First-principles data

trigonal Rb3Cl2Br (P-3m1) | DFT-LDA (remark: doubtful) | hole effective mass (harmonic mean over directions) 1.994 m₀
C6Cl2N2S4 (P21/c), +2.4% biaxial strain in the (001) plane | DFT-LDA | hole effective mass (harmonic mean over directions) 3.523 m₀